Simulation summary

[r²SCAN] Co-doped (202̄1)[12̄10] symmetric tilt GB in hcp Ru, one solute per 0.72 nm² of boundary area (remark: not checked against measurements; the host has moments that may be an artifact): free-surface segregation energy from a substitutional site in bulk Ru (negative if bound) (solute at its most stable site on either fracture surface) = -0.75 eV
[optB88-vdW//rev-vdW-DF2] IrAl (Pm-3m), (210) surface, outer planes as cut: Al/Ir/Al/Ir at depths of 0.0/0.7/1.3/2.0 Å (remark: not checked against measurements): work function = 4.31 eV
[r²SCAN+rVV10] β-Si₃N₄(0001) bearing 6.0 NH₂ groups and 6.0 NH groups per nm², reaction N-H* + AlCl3 → N-AlCl2* + HCl (first ligand exchange), 1.50 nm² slab cell (remark: the saddle may be that of another motion): zero-point correction to the activation barrier (from the adsorbed state) = -0.12 eV, zero-point correction to the transition-state energy (relative to the separated reactants) = -0.09 eV
[HSE] hafnon (hafnium silicate), In_{Hf} center (remark: a lower state may be missing; the host's gap may be too narrow; not checked against measurements): transition level above valence band (+1/-1) = 0.52 eV, transition level below conduction band (+1/-1) = 6.70 eV
[transition-state theory on r²SCAN+rVV10] amorphous HfO₂ with 6.7×10¹⁴ OH/cm², reaction O-H* + HfCp2Cl2 → O-Hf(C5H5)2Cl* + HCl (HfCp2Cl2 = dichlorobis(cyclopentadienyl)hafnium) at a full inhibitor layer of bis(dimethylamino)dimethylsilane (bound by SiMe2(NMe2)2 + H* → SiC4H12N* + C2H7N; 1.7 per nm²), less one molecule per cell,, A = 1.19 nm², P = 10 Pa (remark: not checked against measurements; from a constrained structure, not a true saddle; one patch of a glass that a learned potential made; with estimated vibrations): log10 of the net rate per site in s⁻¹, ignoring competing reactions (150 °C) = -2.8, log10 of the net rate per site in s⁻¹, ignoring competing reactions (250 °C) = -1.7, log10 of the net rate per site in s⁻¹, ignoring competing reactions (350 °C) = -1.5
[RPBE on rescaled r²SCAN geometries] RuAl (Pm-3m), free-standing 0.57 nm diameter [110] nanowire, 8 atoms per repeat, as Al4Ru4 (remark: functionals differ widely on its moments; its moments gain little, and may vanish with more k-points): density of states at the Fermi level = 0.889 states/(eV atom)
[r²SCAN+rVV10] Pca2_1 Hf₀.₅Zr₀.₅O₂ (011) slab in vacuum (10 cation layers), Ps along c, interleaved Hf and Zr atomic layers, nothing adsorbed (remark: this method missed its lab check; it may have no barrier to the lower form; only metastable): change from the bulk in the spacing between cation layers 1 and 2 (counted from the polarization's positive face) = -1.7 %, change from the bulk in the spacing between cation layers 2 and 3 (counted from the polarization's positive face) = -2.5 %, change from the bulk in the spacing between cation layers 3 and 4 (counted from the polarization's positive face) = 0.6 %, change from the bulk in the spacing between cation layers 4 and 5 (counted from the polarization's positive face) = 1.8 %, change from the bulk in the spacing between cation layers 5 and 6 (counted from the polarization's positive face) = -0.2 %, change from the bulk in the spacing between cation layers 6 and 7 (counted from the polarization's positive face) = 3.1 %
[ωB97X-D3(BJ)] gaseous SiMe2F2⁺, doublet, cation of: difluorodimethylsilane: F-Si-F angle = 112 degrees
[LAK on r²SCAN geometries] amorphous In-Ga-Zn-O (In:Ga:Zn = 2:3:1), Ga atom (with a share of the trapped electrons; neighbours O at 1.92, 1.92, 1.96 and 2.02 Å; nearest metal Ga at 2.65 Å; 2.22 Å from the defect) at an O vacancy holding one H (charge -1; as H on metal; the missing O was bonded to 1 In and 2 Ga; nearest metals Ga at 2.0 Å, In at 2.1 Å, Ga at 2.2 Å, Ga at 2.6 Å and Ga at 3.4 Å) (remark: such values missed their lab check; a learned potential made the glass; it may ionize in a larger cell; metals trap two of the electrons, and in HSE06 such forms are almost never as stable as charge +1): quadrupole coupling C_Q of ⁷¹Ga = 17.2 MHz, field-gradient asymmetry η = 0.18
[r²SCAN-D4/SMD//B3LYP-D4] breaking of the Si-N bond by F⁻(aq) in silicon nitride modeled as the cluster Si(NH₂)F₂-N(SiH₃)₂, 3 additional explicit water molecules, 1 M etchant, associative mechanism (remark: this method missed its lab check; in ωB97M-V/SMD it lies below a neighboring minimum, so is no barrier from that side): Gibbs energy of the third transition state relative to the separated reactants (H transfer, 25 °C) = 2.3 kJ/mol
[ωB97M-V/C-PCM//B3LYP-D4 with no outer waters] aqueous half-reaction [MoF2(OH)3(H2O)]⁻ + H⁺ + e⁻ ⇌ [MoF2(OH)2(H2O)2]⁻ (remark: the same calculation in ωB97M-V/SMD missed its lab check): standard reduction potential vs SHE = -0.62 V
[PBEsol ΔSCF on r²SCAN+rVV10 geometries] bare Mo(110), surface Mo atom (bonded to 10 Mo, and to Al of the adsorbate; level with the adsorbate-free surface's top heavy atom) beside reacted AlMe2Cl (split into C2H6Al (on Mo) and Cl (on Mo)), coverage 0.89 per nm² (remark: its lab check passed, but had no case like this; other products may be lower): core-level Mo 3d5/2 binding energy (from the Fermi level, calibrated to one measured line) = 227.61 eV, core-level Mo 3d5/2 binding-energy shift (relative to the substrate's own line) = -0.29 eV
[r²SCAN+rVV10] Al₀.₇₅Sc₀.₂₅N (wurtzite), Ga content 8.33% of cation sites, (0001) film, in-plane biaxial strain 0%, a single quasi-random Al₃₂Sc₁₂Ga₄N₄₈ configuration: effective coordination number of N = 3.8, mean bond length of N = 1.934 Å
[PBEsol on HSE06 geometries] SiO2 on the polar faces of 4H-SiC (model 3), C dangling bond (backed by three Si, a C adatom on the hollow site) (charge 0; spin moment 1 μB; 0.4 Å into the amorphous SiO2 from the interface at the Si face (0001) of 4H-SiC; nearest its centre are C at 0.0 Å, Si at 2.0 Å and Si at 2.0 Å) in a stack (remark: atoms' shifts narrowly missed their lab check; one small model of the interface): initial-state C 1s binding-energy shift caused by the defect (one atom 0.0 Å from the defect's centre) = 0.68 eV, initial-state Si 2p binding-energy shift caused by the defect (mean over 3 atoms 2.0 Å from the defect's centre) = 0.02 eV, initial-state C 1s binding-energy shift caused by the defect (mean over 3 atoms 2.6 Å from the defect's centre) = 0.13 eV, initial-state O 1s binding-energy shift caused by the defect (one atom 3.2 Å from the defect's centre) = -0.04 eV, initial-state O 1s binding-energy shift caused by the defect (mean over 2 atoms 3.3 Å from the defect's centre) = -0.03 eV, initial-state O 1s binding-energy shift caused by the defect (one atom 3.4 Å from the defect's centre) = -0.11 eV
[HSE06 on r²SCAN geometries] amorphous In-Ga-Zn-O (In:Ga:Zn = 2:2:1), O atom (bonded to 3 Ga and 1 Zn at 1.90 to 2.02 Å), sample 3, generated by quenching, no defect introduced (remark: such values missed their lab check; a learned potential made the glass): quadrupole coupling C_Q of ¹⁷O = 2.25 MHz
[PBEsol on r²SCAN+rVV10 geometries] ferroelectric Pca2_1 Hf₀.₅Zr₀.₅O₂(001) film sandwiched between Al(111) electrodes under short-circuit conditions, 8 cation layers thick, ordered alloy, fcc Al strained to match the film, abrupt interfaces, single domain, polarization relative to cubic fluorite (remark: the same calculation in r2SCAN+rVV10 missed its lab check; the electrode is strained by up to 6.9%; includes any change in the interface's bonding): change in the electron barrier on polarization switching (pointing away from the electrode minus toward it) = -0.02 eV
[r²SCAN-D4//ωB97X-D3(BJ)] the product complex of the gas-phase protolysis Ir(CH2CHCH2)(CO)3 + N2H4 → Ir(NH2NH)(CO)3 + CH3CHCH2, singlet (remark: not checked against measurements): enthalpy at 298 K relative to the separated reactants = -10.9 kJ/mol
[GGA-PBEsol] Rb5Cd2Tl11 (Amm2), r2SCAN structure, axes a < c < b: product ρλ of resistivity and mean free path (constant mean free path, along a) = 23.1 ×10⁻¹⁶ Ω m², product ρλ of resistivity and mean free path (constant mean free path, along b) = 189 ×10⁻¹⁶ Ω m², product ρλ of resistivity and mean free path (constant mean free path, along c) = 336 ×10⁻¹⁶ Ω m², product ρλ of resistivity and mean free path (constant mean free path, from the conductivity's mean over directions) = 58.2 ×10⁻¹⁶ Ω m²
[r²SCAN+rVV10//rev-vdW-DF2] reaction Ta((CH3)3CN)* → Ta(CH3C(CH2)(CH3)N)* + H* on N-terminated ε-TaN(10-11) (remark: the same calculation in rev-vdW-DF2 missed its lab check): activation barrier from the adsorbed reactant = 0.31 eV
[HSE] m-zirconia, Ru_{Zr} center, M_tot = 3 μ_B at q = +1, M_tot = 2 μ_B at q = 0 (remark: the host also self-traps holes; such energies were too low in their lab check): vertical emission energy if radiative (hole capture at charge 0) = 1.09 eV, vertical photoionization energy (hole release from charge +1) = 2.76 eV
[LAK on r²SCAN geometries] amorphous In-Ga-Zn-O (In:Ga:Zn = 2:1:1), Zn atom (bonded to 3 O; 3.62 Å from the defect) at an O vacancy holding one H (charge +1; as H on metal; the missing O was bonded to 3 In and 1 Zn; nearest metals Zn at 1.9 Å, In at 2.1 Å, In at 2.5 Å, In at 2.6 Å and Zn at 3.5 Å) (remark: such values missed their lab check; a learned potential made the glass): quadrupole coupling C_Q of ⁶⁷Zn = 57.7 MHz
[r²SCAN+rVV10] 4H-SiC(0001), with one H on each top Si atom, after adsorbing 6.1 O per nm², removal of one surface atom as Si(g), lateral cell area of 0.98 nm² (remark: not checked against measurements; a rebuilt layer, which a real surface needn't reach; an upper bound; on the hexagonally stacked one of this polytype's two terraces; this coverage is unstable against its neighbours, or a lower structure was missed): removal energy (at the easiest site found, with any ligands taken from the surface) = 11.32 eV
[r²SCAN+rVV10] vitreous InGaZnO₄, one He atom, deepest energy well in a single cell, centered 2.27 Å from the closest atom of the undisturbed matrix, with a closest contact of 2.31 Å between He and Ga (remark: not checked against measurements; a learned potential made the glass): solution energy (from the free gas, negative if bound) = 0.19 eV, zero-point correction to the solution energy = 0.05 eV
[r²SCAN] Cl substituting for Si at the (113) twin boundary in C54 TiSi2, substituting for Si 0.3 Å from the boundary plane, one solute atom per 0.72 nm², with a the shortest axis and c the longest (remark: not checked against measurements; the solute relaxes over 1 Å off that site): segregation energy from a substitutional site in bulk TiSi2 (negative if bound) = 0.11 eV
[scalar-relativistic LDA] free pair of neutral boron and selenium atoms, collision treated classically, repulsive wall only, lowest state found, as a function of relative translational energy (remark: not checked against measurements): momentum-transfer cross section (at 100 eV) = 2.20 Å², momentum-transfer cross section (at 300 eV) = 1.18 Å², momentum-transfer cross section (at 1000 eV) = 0.531 Å², momentum-transfer cross section (at 3000 eV) = 0.213 Å²
[PBEsol on HSE06 geometries] w-aluminum nitride, As_{N} center, charge +3, spin 1/2, about C1 symmetry, nucleus: Al with 3 N at 1.83 to 1.84 Å and 1 As at 2.53 Å, 2.53 Å from the atom with the most spin: quadrupole coupling eQVzz/h of ²⁷Al = 21.2 MHz, net spin on the atom (in its Voronoi cell) = 0.062 electrons
[PBE0-D3(BJ)//ωB97X-D3(BJ)] gaseous WOI⁻, triplet, anion of: iodooxotungsten (remark: the singlet is spin-contaminated, so the true gap is probably about twice this; a ground state's spin is unsure): electronic energy of the singlet relative to the triplet = 0.27 eV
[PBEsol on r²SCAN geometries] Ti2N (P42/mnm), Au migration by the vacancy mechanism, on Ti's site, paired with a vacancy of Ti, rich limits set by the pure elements or spontaneous vacancies, ignoring other compounds (remark: the same calculation in r2SCAN missed its lab check; diffusion in real samples may be far faster): activation energy of diffusion with equilibrium vacancies (Ti-rich) = 4.99 eV, activation energy of diffusion with equilibrium vacancies (N-rich) = 2.78 eV
[rev-vdW-DF2] Sn_Ta defect 0.8 Å beneath the Si-terminated (101̄2) surface of TaSi₂, off-site relaxation of Sn (remark: this method missed its lab check on pure metals): substitution energy (Sn taken from solid α-Sn, Ta returned to solid Ta) = 1.52 eV
[GGA-PBEsol] cassiterite (tin dioxide), Si_{Sn} center, electrically neutral: on-site force constant of Si (softest direction) = 12.4 eV/Å², on-site force constant of Si (intermediate direction) = 17.6 eV/Å², on-site force constant of Si (stiffest direction) = 23.3 eV/Å²
[harmonic transition-state theory on RPBE//rev-vdW-DF2] elementary step SiFCH₃* → SiCH₃* + F* on the Ru/Si-terminated (110) surface of RuSi in the CsCl structure type (remark: no saddle, and the path may rise further): log10 of the forward rate constant in s⁻¹ (200 °C) = 5.9, log10 of the forward rate constant in s⁻¹ (300 °C) = 7.1, log10 of the forward rate constant in s⁻¹ (400 °C) = 7.9, log10 of the backward rate constant in s⁻¹ (300 °C, per site at unit coverages) = 12.0
[r²SCAN+rVV10//rev-vdW-DF2] the reaction Sc(MeCp)3(g) + 3 Al(CH3CH(CH2)CH3)3(g) → Al3Sc(s) + 3 cyclo[C(CH2)CHCHCHCH](g) + 9 CH3C(CH2)CH3(g) + 6 H2(g) (remark: this method missed its lab check, putting depositions too far uphill): electronic reaction energy = 13.11 eV, reaction free energy with each gas at 1 bar (200 °C) = 1.58 eV, reaction free energy with each gas at 1 bar (300 °C) = -0.44 eV, reaction free energy with each gas at 1 bar (400 °C) = -2.47 eV